DFT results

compound & symmetry & system & method & remark & result \\
\hline
K₃B₆O₁₀Cl & R3m, No. 160 & - & DSH & - & calculated widest band gap in the vicinity of the Fermi level 9.282 eV; calculated energy gap between occupied and unoccupied states 9.282 eV \\
TbKS₂ & R-3m, No. 166 & Tb-site Sr (SrTb), substitution level 1/7 & HSE06 & doubtful & calculated widest band gap in the vicinity of the Fermi level 3.127 eV \\